Computed values

the reaction cyclo[C(CC)CHCHCHCHCH]* → cyclo[C(CC)CCHCHCHCH]* + H* on Ru(10-15)
functional: rev-vdW-DF2
remark: this method missed its lab check
activation barrier from the adsorbed reactant: 0.72 eV